First-principles data

crystal; symmetry; case; functional; B–N nearest-neighbour bond length for charge +2 [Å]; displacement of B from the lattice site in charge state +2 [Å]; B–N nearest-neighbour bond length for charge +1 [Å]; displacement of B from the lattice site in charge state +1 [Å]; B–Si nearest-neighbour bond length for charge -1 [Å]; displacement of B from the lattice site in charge state -1 [Å]
beta-silicon nitride; P6_3/m; boron on the nitrogen site (B_N), substitutional on Wyckoff letter c (multiplicity 2), silicon coordination number 3, mean neighbour distance 1.73 Å; HSE06 hybrid DFT; 1.58; 0.86; 1.67; 0.76; 1.85; 0.01